Computed values

| Crystal | Symmetry | Functional | Distance between the nearest phosphorus and oxygen atoms [Å] | Distance between the nearest manganese and oxygen atoms [Å] | Distance between the nearest copper and oxygen atoms [Å] |
|---|---|---|---|---|---|
| CuMn(PO4)2 | P2_1/m, no. 11 | r²SCAN | 1.50 | 1.85 | 1.86 |